First-principles data

LiZnSeH (R-3m) was studied in DFT-r2SCAN, where its electron effective mass equals 0.51 m_e.

Within rVV10, C6H4F8N2O6 (P-1) (uniaxial strain ε = -1.5% along [100]) (remark: doubtful) is found to have an electron effective mass of 7.47 m_e.